| Compound | Symmetry | Case | Theory | Remark | Result |
|---|---|---|---|---|---|
| ordered CrS₀.₅Se₀.₅ | P4mm | - | PBE+D3(BJ) | - | density of electronic states g(E) within roughly 0.2 eV on either side of the Fermi level 0.686 states/eV per atom; mean carrier speed at the Fermi energy 2.478 10⁵ m/s; electron spin polarization in an energy window around E_F 53.36 %; largest local spin magnetic moment μ_spin 0.357 Bohr magnetons |
| beta-sodium disulfide | - | +0.5% [0001] uniaxial strain | HSE | - | computed minimum vertical band gap 2.346 eV |
| Ca₂BiNbO₆ | P4/mmm | - | RPBE | doubtful: it includes the strain energy of another functional's geometry | E_f -2.07 eV atom⁻¹ |
| WSi2O6 | C222 | - | PET-OMat-S (machine-learned potential) | - | minimum optical phonon frequency ω_min at the Γ point (imaginary modes negative) 49.12 1/cm |